Calculated properties

With r2SCAN+rVV10, we obtain for the etch step (*O)SiF3 + HF(g) + H2O(g) → *OH + H2O(g) + SiF4(g) (HF breaking the last Si-O back bond, with H2O as the proton's relay; once the site has reacted with 2 HF) on amorphous SiO₂ terminated with free OH groups at 1.4 per nm² (reaction site: Si, initial bonds to F: 1.56, 1.57 and 1.58 Å, to O: 1.59 Å, bond broken: 1.59 Å, cell area: 1.45 nm²) (remark: one patch of a glass that a learned potential made; one site of one small amorphous model; the surface is metastable, as it has a lower form) a post-reaction outward dipole of the simulation cell minus that of the pre-reaction surface (any gas-phase product excluded) of 0.27 e Å.

Calculations on the etch step (*Si)(*SiH)2SiH + HF(g) + HF(g) → (*Si)(*SiH)2SiF + HF(g) + H2(g) (HF replacing H, with a second HF as the proton's relay) on hydrogen-terminated silicon (110) with one Si-H bond per top-layer atom (cell area 1.25 nm²) with r2SCAN+rVV10 yield a change in surface-normal dipole per cell at the TS vs. the pre-reaction surface (outward positive) of -0.15 e Å, a Hirshfeld partial charge on the reacting silicon in the transition state of 0.16 e and a post-reaction outward dipole of the simulation cell minus that of the pre-reaction surface (any gas-phase product excluded) of -0.10 e Å.